Simulation summary

Crystal	Space group	System	Functional	Result
Ca2VO3	Immm, no. 71	+1.6% axial strain along [010] at fixed cross-section	HISS	maximum local spin moment 2.466 Bohr magnetons; E(ε) − E(0) 2.642 meV atom⁻¹; uniaxial stress (+ tensile, − compressive) 4.161 GPa
FeAlF5	Immm, no. 71	-	MN15	maximum local spin moment 3.762 Bohr magnetons